- H adatom on Ru(0001) with a preadsorbed N,N′-dimethylacetamidinate coverage of 1.9 nm⁻², 1.59 nm² cell, Me-amd: N,N'-dimethylacetamidinate: rev-vdW-DF2 shortest H-Ru distance (adsorbate H, surface Ru) 1.91 Å